Computed values

Compound; Space group; Case; Method; Remark; e²qQ/h for ¹²¹Sb [MHz]; Atomic spin population (Voronoi partitioning) [electrons]
germanium-I; -; Sb–vacancy pair (SbGe–VGe), at the measured lattice, charge 0, spin 1/2, about Cs symmetry, nucleus: Sb with 3 Ge at 2.64 to 2.66 Å, part of the defect, 3.56 Å from the atom with the most spin; DD-PBE0 on HSE06 geometries; -; 189; 0.013
hexagonal lanthanum sesquioxide; P-3m1; Sb-for-La substitution (SbLa), charge +1, spin 1/2, about C3v symmetry, nucleus: Sb with 4 O at 1.99 Å, part of the defect and with the most spin; DD-PBE0 on HSE06 geometries; this charge is never the stable one; 121; 0.370